First-principles data

We ran HSE12s on Ni substituting for Au in AuSb2S2 [P-1] (1 in 6) and found that its electronic DOS in a window of about ±0.4 eV centered on the Fermi energy is 0.190 states/eV per atom. We ran r2SCAN+rVV10 on Co substituting for Mn in MnFe2Ni5 [C2/m] (1 in 4) and found that its electronic DOS in a window of about ±0.4 eV centered on the Fermi energy is 0.584 states/eV per atom, its spin polarisation in the vicinity of the Fermi level is -49.35 %, its net μ_spin per cell is 51.19 Bohr magnetons and its largest local spin magnetic moment μ_spin is 3.655 Bohr magnetons. When Ta replacing Zr (TaZr) (14-fold site) in Co1 Ga2 Zr6 [P-62m] (dopant: Ta, 16.7%) is calculated with HSEsol, the electronic DOS in a window of about ±0.4 eV centered on the Fermi energy is 0.731 states/eV per atom. When As11 Co6 La6 Ni6 P1 [C222] is calculated with OFR2, the electronic DOS in a window of about ±0.4 eV centered on the Fermi energy is 0.610 states/eV per atom. We ran DFT (PBEsol) on Si replacing C (SiC) (site 1 of 2) in C2 Hf4 N3 Nb1 [Cm] (sublattice concentration 1/6) and found that its electronic DOS in a window of about ±0.4 eV centered on the Fermi energy is 0.297 states/eV per atom. When Sb replacing Ge (SbGe) in C3 Ge1 Si4 [Amm2] (sublattice concentration 1/4) is calculated with r2SCAN meta-GGA, the electronic DOS in a window of about ±0.4 eV centered on the Fermi energy is 0.088 states/eV per atom. When Sb replacing Sn (SbSn) in K2 O6 Sn1 Ta1 [Fm-3m] (sublattice concentration 1/4) is calculated with HSE06 hybrid DFT, the electronic DOS in a window of about ±0.4 eV centered on the Fermi energy is 0.352 states/eV per atom. When a neutral missing Pt atom (VPt) in Mg4 Pt2 Y1 [P4_2/mnm] (28-atom simulation cell) is calculated with r2SCAN meta-GGA, the electronic DOS in a window of about ±0.4 eV centered on the Fermi energy is 0.516 states/eV per atom. We ran DFT-LDA on Mg6InAl [P4/mmm] and found that its electronic DOS in a window of about ±0.4 eV centered on the Fermi energy is 0.416 states/eV per atom. When a neutral O interstitial in Ta2W2VC5 [I4/mmm] (50-atom cell) is calculated with HSE06 hybrid DFT (remark: doubtful: the cells may differ in a second way, such as a distortion that only some of them made, so their differences needn't come from the stated change), the electronic DOS in a window of about ±0.4 eV centered on the Fermi energy is 0.319 states/eV per atom. When Sb1 Sc4 Te3 [Cmmm] is calculated with r2SCAN+SOC, the electronic DOS in a window of about ±0.4 eV centered on the Fermi energy is 0.674 states/eV per atom. We ran optB86b-vdW on As4 Pd3 Sr2 Ti1 [P-4m2] and found that its electronic DOS in a window of about ±0.4 eV centered on the Fermi energy is 0.484 states/eV per atom. When Zn replacing Sn (ZnSn) in C15b MgCu4Sn (sublattice concentration 1/4) is calculated with DFT-LDA, the electronic DOS in a window of about ±0.4 eV centered on the Fermi energy is 0.326 states/eV per atom. We ran DFT (PBEsol) on a neutral missing Nb atom (VNb) (4-fold site) in Ga2 Nb5 Sb1 [I4/mcm] (32-atom simulation cell) and found that its electronic DOS in a window of about ±0.4 eV centered on the Fermi energy is 0.505 states/eV per atom. When La replacing Y (LaY) in Mg1 Ni9 Y2 [C2/m] (sublattice concentration 1/6) is calculated with HSE06 hybrid DFT, the electronic DOS in a window of about ±0.4 eV centered on the Fermi energy is 0.275 states/eV per atom, the spin polarisation in the vicinity of the Fermi level is 31.99 %, the net μ_spin per cell is 15.98 Bohr magnetons and the largest local spin magnetic moment μ_spin is 0.950 Bohr magnetons. We ran DFT (PBEsol) on a neutral C interstitial in Ti4V2C3N3 [P3m1] (48-atom cell) and found that its electronic DOS in a window of about ±0.4 eV centered on the Fermi energy is 0.410 states/eV per atom. We ran r2SCAN meta-GGA on Cu substituting for Ni (next to 4 Mo and 8 Pt) in MoPt4Ni3 [C2/m] (1 in 12) and found that its electronic DOS in a window of about ±0.4 eV centered on the Fermi energy is 0.992 states/eV per atom, its spin polarisation in the vicinity of the Fermi level is -26.82 %, its net μ_spin per cell is 12.95 Bohr magnetons and its largest local spin magnetic moment μ_spin is 1.031 Bohr magnetons. When Al9 Ni2 Sr1 [P6/mmm] is calculated with rMGGAC (remark: doubtful: the run may have ended in a false, metastable or unconverged electronic or spin state), the electronic DOS in a window of about ±0.4 eV centered on the Fermi energy is 0.282 states/eV per atom. We ran optB86b-vdW on In replacing Zn (InZn) in Ag9 Ga1 Zn2 [P4/mmm] (sublattice concentration 1/4) and found that its electronic DOS in a window of about ±0.4 eV centered on the Fermi energy is 0.303 states/eV per atom. When In5 S7 [C2/m] is calculated with rev-vdW-DF2, the electronic DOS in a window of about ±0.4 eV centered on the Fermi energy is 0.164 states/eV per atom. When a neutral Y vacancy (next to 4 Pd and 4 Zn) in Y3Pd2Zn [P-3m1] (36-atom cell) is calculated with r2SCAN meta-GGA, the electronic DOS in a window of about ±0.4 eV centered on the Fermi energy is 0.665 states/eV per atom. When ordered TaPtSi0.75Ge0.25 [Cm] is calculated with SOGGA, the electronic DOS in a window of about ±0.4 eV centered on the Fermi energy is 0.315 states/eV per atom and the TaPtGe–TaPtSi mixing energy (P21/m endmembers as reference) is 5.120 meV/atom. We ran HSE12s on Br replacing Te (BrTe) (5-fold site) in Sc3 Te4 [Cmmm] (sublattice concentration 1/16) and found that its electronic DOS in a window of about ±0.4 eV centered on the Fermi energy is 0.350 states/eV per atom. When Al replacing Ge (AlGe) (10-fold site) in Ge5 La1 [Immm] (sublattice concentration 1/20) is calculated with r2SCAN+SOC, the electronic DOS in a window of about ±0.4 eV centered on the Fermi energy is 0.391 states/eV per atom.